DFT results

| Formula | System | Method | Energy of substitution [eV] |
|---|---|---|---|
| rock salt GaTe | Pb_{Ga} center, 1 in every 27 substituted | DFT (r2SCAN) | 0.04 |